Simulation summary

Within r²SCAN, titanium(II) sulfide (TiS) in P-6m2 is found to have a ρλ along the worst axis of 88.9 ×10⁻¹⁶ Ω m².

Na2PbUBr8 in P2/m was studied in r²SCAN+U, where its hull distance equals 37 meV/atom and its density ρ equals 4.49 g/cm^3.

tetragonal Pt$_2$MnGa was studied in r²SCAN, where its reflectivity (450 nm) equals 47 %, its reflectivity (550 nm) equals 53 %, its reflectivity (633 nm) equals 55 % and its reflectivity (650 nm) equals 55 %.

Within r²SCAN+rVV10, ZnAlSn$_2$As$_4$ in I-42m (remark: metallic, and in good metals electrons carry most of the heat) is found to have a B/G of 5.16, a longitudinal acoustic velocity of 3.80 km s⁻¹, a sound velocity v$_T$ (shear mode) of 1.49 km s⁻¹, an average sound velocity of 1.69 km s⁻¹, a characteristic Debye temperature Θ of 170 K and a minimal lattice thermal conductivity (k$_{min}$) of 0.43 W/m-K.

Li2Sc2USe6 (lithium scandium uranium selenide) in #12 was studied in r²SCAN, where its calculated band gap E$_g$ equals 0.81 eV.

K3TiCl6 in P21/c was studied in r²SCAN+U+rVV10 shifted to the HSE06 gap, where its direct-transition absorption onset at α = 1 × 10⁴ cm⁻¹ equals 4.66 eV, its calculated absorption onset energy minus bandgap equals 1.85 eV, its direct-transition absorption onset at α = 10 × 10⁴ cm⁻¹ equals 4.81 eV, its direct optical absorption coefficient α at λ = 589 nm equals 0.00 per μm and its ideal solar cell efficiency for a 0.5 μm thick absorber with direct absorption only equals 0.9 %.

La$_2$Fe$_2$B$_2$C in C2/m was studied in r²SCAN, where its La 5d PDOS per atom integrated over occupied states equals 2.1, its La 4f PDOS per atom integrated over occupied states equals 0.2, its occupied La 4f band center relative to the Fermi level equals -2.02 eV, its Fe 3d PDOS per atom integrated over occupied states equals 6.7, its occupied Fe 3d band center relative to the Fermi level equals -2.33 eV and its B 2p PDOS per atom integrated over occupied states equals 2.4.

Within r²SCAN, Mg2Ag4Zn in Cmmm is found to have a bulk modulus B of 75 GPa.

Y4Rh2Cu in R-3m was studied in r²SCAN, where its ρλ along the worst axis equals 15.2 ×10⁻¹⁶ Ω m².

Within r²SCAN+rVV10, SbH3C2O4F6 in Cc is found to have an effective mass of electrons of 20.00 m₀.

Co$_2$NiGa$_2$ in Cmcm was studied in r²SCAN, where its average Bader charge of Co equals -0.15 e, its average Bader charge of Ni equals -0.33 e and its average Bader charge of Ga equals 0.31 e.

Zr$_4$C$_2$BiAs in P-6m2 was studied in r²SCAN, where its C$_{11}$ equals 233 GPa, its C$_{12}$ equals 99.9 GPa, its C$_{13}$ equals 93.7 GPa, its C$_{33}$ equals 240 GPa and its C$_{44}$ equals 91.4 GPa.